First-principles data

Y2CoGa8 (space group P4/mmm, tetragonal) (DFT-r2SCAN optimised crystal structure) was studied in LAK + Boltzmann transport with a constant mean free path (remark: the same calculation in r2SCAN missed its lab check; so anisotropic that a polycrystal's value can lie far from the mean), where its weak-field ordinary Hall coefficient at 295 K with the magnetic field along the a axis equals -3.52 ×10⁻¹⁰ m³/C, its low-field ordinary Hall coefficient RH at 295 K for B ∥ c equals -2.98 ×10⁻¹⁰ m³/C and its direction-averaged ordinary low-field Hall coefficient RH at 295 K (negative for electrons) equals -3.34 ×10⁻¹⁰ m³/C.
Within r²SCAN+rVV10//rev-vdW-DF2, AlI2(a) → AlI(a) + I(a) on the Cu(111) facet (remark: the same calculation in rev-vdW-DF2 missed its lab check; the saddle has no imaginary mode on a rigid slab; the top lies below the separated reactants or products) is found to have an activation energy (Ea) relative to the adsorbed reactant state of -0.02 eV.
Within rev-vdW-DF2//r²SCAN+rVV10, the reaction GaCH3(g) → GaCH3* (adsorption of a growth species) on clean (2×2)-reconstructed GaAs(111)A surface (A = 1.66 nm² per surface cell) (remark: not checked against measurements) is found to have an adsorption energy Ead (more negative means stronger binding) of -0.44 eV.
O adatom on bcc W(100), one per surface cell (161 Å² surface supercell) was studied in PBEsol+SOC + Boltzmann transport (remark: the same calculation in r2SCAN missed its lab check; the bare face reconstructs in this cell), where its 1 − p, with p the Fuchs specularity parameter (0 for specular reflection) equals 0.529, its thickness-normalized surface resistivity contribution, Δρ·t per surface, thick film equals 10.69 μΩ cm nm, its diffuse surface scattering cross section per defect equals 17.1 Å² and its ρt (defective) − ρt (clean), scaled to an areal defect density of 1 nm⁻² equals 3.45 μΩ cm nm.
Within harmonic transition-state theory on RPBE//rev-vdW-DF2, the reaction MoCp2Cl2* → Mo(cyclo[CCHCHCHCH])CpCl2* + H* on Mo(110) (remark: it probably has a faster way to split; no saddle, as the path falls straight to the products; further bonds break past the saddle) is found to have a log10 of the forward rate constant in s⁻¹ at 200 °C of 10.9, a log10 of the forward rate constant in s⁻¹ at 300 °C of 11.3, a log10 of the forward rate constant in s⁻¹ at 400 °C of 11.5, a log10 of the reverse rate constant in s⁻¹ at 300 °C, per site at unit coverages of -16.3 and a log10 γ at 300 °C, γ = reaction probability per gas-surface collision of 0.0.
The Si–N complex (Si(Hf)–N(i)) in monoclinic hafnium oxide (space group P21/c, monoclinic) (global-minimum configuration found for each charge state) was studied in HSE06 (remark: not checked against measurements), where its charge-state +2 relaxation volume, Fermi level pinned to the valence band edge equals 5.9 Å³ and its V_rel (q = +2, EF = CBM) equals 6.1 Å³.
An O atom (bonded to 2 Ga and 1 Zn; 3.84 Å from the defect) at an O vacancy holding two H (charge 0; as two H on metals; the missing O was bonded to 2 In and 1 Ga; nearest metals In at 1.8 Å, Ga at 1.8 Å, In at 2.3 Å, Ga at 3.1 Å and Ga at 3.2 Å) in amorphous mixed oxide of indium, gallium and zinc in the atomic proportions 1:3:2 was studied in r2SCAN (remark: such values missed their lab check; a learned potential made the glass), where its ¹⁷O NMR quadrupolar coupling parameter C_Q equals 5.36 MHz and its electric field gradient asymmetry parameter equals 0.49.
Within CCSD(T)//PBE0-D3(BJ), the gas-phase reaction RuCp(SiH3)(CO)2 → Ru(SiH3)(CO)2 + Cp (remark: not checked against measurements) is found to have a BDE at 298 K of 481.9 kJ mol⁻¹.